Calculated properties

crystal	space group	system	method	remark	result	experimental value
NpPt	Cmcm, No. 63	(001) in-plane biaxial strain of +3%	optB88-vdW+SOC	-	total magnetic moment per atom 1.71 Bohr magnetons per atom	-
Ba2BiVN4	P4mm	at 8 GPa	r²SCAN	-	a-axis lattice constant 4.002 Å; unit-cell parameter c 8.337 Å; crystal density 7.344 g cm⁻³; average nearest-neighbour interatomic distance 2.169 Å; minimum distance from Bi to its nearest neighbors 2.243 Å; distance from bismuth to the furthest atom in its first coordination sphere 2.343 Å	-
wurtzite zinc(II) oxide	P63mc, No. 186	-	r²SCAN	-	calculated minimum direct energy gap 1.226 eV	band gap 3.44 eV (0 K, direct)
Ba2ZrPbO6	C2/m	-	HSE	-	calculated VBM–CBM gap 3.68 eV	-
PdAuSb2	P-3m1, No. 164	external pressure of 2 GPa	HSE	-	calculated VBM–CBM gap 0.00 eV	-
LuAu2	P6/mmm, No. 191	-	vdW-DF-cx	-	volume per atom 20.0 Å³/atom	-
TaNb3S5Te3	P3m1	-	rev-vdW-DF2	-	calculated VBM–CBM gap 0.00 eV	-
MgCd2Zn2O5	F222	-	SG4	-	absorption edge at α = 10 μm⁻¹ 2.107 eV; R(589 nm) 14.42 %; refractive index at a wavelength of 589 nm 2.091; absorption index k at 589 nm 0.468; refractive index at a wavelength of 193 nm 2.016; absorption index k at 193 nm 0.611	-
CaOsCoC2	I-4m2, No. 119	-	r2SCAN+rVV10	doubtful: it includes the strain energy of another functional's geometry	formation energy 0.09 eV/atom	-
RhCo7	Fm-3m, No. 225	(001) in-plane biaxial strain of +4.5%	SOGGA	-	near-Fermi-level density of states (DOS, window half-width ≈ 0.2 eV) 1.241 states/eV per atom; spin polarization P close to the Fermi level -66.30 %; largest local magnetic moment (spin contribution) 1.805 μB	-
LiZrCoSi	F-43m, No. 216	-	MACE-MPA-0+D3(BJ) (machine-learned potential)	without LO-TO splitting	highest phonon wavenumber at q = 0 (without LO–TO splitting) 568 1/cm	-
Lu3Ru2Al	P4/mmm, No. 123	-	PBEsol+DMFT	-	largest persistent d-electron local moment in the paramagnet 0.069 μB; largest instantaneous d-shell magnetic moment 1.443 μB; quasiparticle mass enhancement 1.064	-